With r2SCAN+rVV10, we obtain for trigonal CsCuAl2Br8 (space group P-3) an energy above the convex hull of 24 meV atom⁻¹, a cohesive energy of 3.29 eV/atom and a density of 4.12 g/cm3.

Calculations on trigonal KAgOsBr6 (space group P312) with r2SCAN+rVV10 yield a highest spin moment in any atom-centred sphere of 1.19 μ_B.